First-principles data

CuAl2-type BFe2 | r²SCAN | enthalpy of formation: -0.24 eV per atom; vs measured: formation enthalpy = -0.2457 eV/atom (298 K)
monoclinic As6Co3Nb2 in C2/m, no. 12 | r2SCAN+rVV10 | max. atomic moment: 1.37 Bohr magnetons | magnetization: 0.00 T | magnitude of the spin polarisation P at the Fermi energy: 0.00 % | ferromagnetic stabilization energy relative to the lowest competing magnetic order: -14.9 meV per magnetic atom
hexagonal Dy2Eu3Si3 in P6_3/mcm, no. 193 | r²SCAN (remark: 4f moments left out; the magnetic order is undecided) | max. atomic moment: 6.79 Bohr magnetons | magnetization: 0.00 T | magnitude of the spin polarisation P at the Fermi energy: 0.00 % | ferromagnetic stabilization energy relative to the lowest competing magnetic order: -3 meV per magnetic atom
LaAl2 in I41/amd | r²SCAN | bulk modulus: 65 GPa; vs measured: LaAl2 (Fd-3m): bulk modulus = 69 GPa
hexagonal Cr3FeN8 in P-6m2, no. 187 | r²SCAN | enthalpy of formation: -0.15 eV per atom
MnO2 in I4/m | r2SCAN+U | largest altermagnetic band splitting: 0.30 eV | average AM spin splitting: 0.056 eV | energy of the lowest non-altermagnetic order relative to the lowest altermagnetic order: 4.3 meV per magnetic atom
rhombohedral FLuO3Zr in R-3m, no. 166 | r²SCAN | net magnetic moment μ: 0.00 μB per atom
rhombohedral Fe2Li2MgO5 in R-3m, no. 166 | r2SCAN+U | density ρ: 3.84 g cm⁻³ | density of states at the Fermi level: 0.251 per eV per atom